crystal	system	method	remark	result
silicon-I	Cl–C defect pair (Cl_i–C_Si), charge -1, Cs but nearly C3v symmetry, local vibrational mode: the 2nd highest of 3	HSE06 at r²SCAN's lattice	-	harmonic mode frequency ω (64-site supercell, Brillouin zone sampled at one point) 712 cm-1
α-cristobalite SiO2(101) with a single-silanol density of 4.9 nm⁻²	band of the bend of OH bonded to Si (the highest in wavenumber of 3 such; one mode per cell) at the reacting site before the step Hf-O-H* + HfCl4 → Hf-O-HfCl3* + HCl (earlier: HfCl4 binds at O-H and loses Cl as HCl, then H2O replaces the grafted group's Cl with OH, releasing HCl (three times)), supercell cross-section 1.6 nm²	rev-vdW-DF2	such values missed their lab check in r2SCAN+rVV10	band position (harmonic approximation) 1074 cm-1